DFT results

With DFT (PBEsol), we obtain for an Pt monomer at a B step, the kind with triangular microfacets, on Pt(111) a first-neighbor distance to Pt at the foot of the step of 2.56 angstrom, an atoms-in-molecules (Bader) charge at the step foot of -0.05 e and a Hirshfeld local magnetic moment magnitude at the bottom of the step of 0.00 Bohr magnetons.
With r2SCAN+rVV10, we obtain for the Cu monomer on a monolayer of Pt strained pseudomorphically to W(110) (remark: the added element's arrangement is assumed) a shortest interatomic distance to Pt at the top of the lowest hopping barrier of 2.46 angstrom, a perpendicular height at the transition state for the most favourable hop, referenced to the clean surface's highest atom of 2.01 angstrom, an atoms-in-molecules (AIM) charge at the saddle point of the minimum-barrier hop of 0.18 e and an abs(m_s) of the adatom from Hirshfeld partitioning, saddle point of the lowest-barrier hop of 0.00 Bohr magnetons.
Calculations on the Co monomer on a monolayer of Pt strained pseudomorphically to Ru(0001) with r2SCAN+rVV10 (remark: the added element's arrangement is assumed) yield a shortest interatomic distance to Pt at the top of the lowest hopping barrier of 2.41 angstrom, a perpendicular height at the transition state for the most favourable hop, referenced to the clean surface's highest atom of 1.94 angstrom, an atoms-in-molecules (AIM) charge at the saddle point of the minimum-barrier hop of 0.60 e and an abs(m_s) of the adatom from Hirshfeld partitioning, saddle point of the lowest-barrier hop of 2.44 Bohr magnetons.
With r2SCAN+rVV10, we obtain for an adsorbed Pt monomer on two Pt monolayers grown pseudomorphically on Ir(111) (remark: the added element's arrangement is assumed) a shortest interatomic distance to Pt at the top of the lowest hopping barrier of 2.50 angstrom, a perpendicular height at the transition state for the most favourable hop, referenced to the clean surface's highest atom of 1.98 angstrom, an atoms-in-molecules (AIM) charge at the saddle point of the minimum-barrier hop of -0.02 e and an abs(m_s) of the adatom from Hirshfeld partitioning, saddle point of the lowest-barrier hop of 0.00 Bohr magnetons.